DFT results

We ran r2SCAN meta-GGA on a vacant Sc site (VSc) in cubic Sc2O3 (charge -3, on the Sc site with 6 O at 2.12 Å) (remark: such values missed their lab check, which had only other elements) and found that its initial-state chemical shift of the Sc 2p binding energy with respect to the defect-free host, averaged over 6 atoms located 3.2 Å from the center of the defect is -0.97 eV and its initial-state chemical shift of the Sc 2p binding energy with respect to the defect-free host, averaged over 4 atoms located 3.7 Å from the center of the defect is -0.82 eV.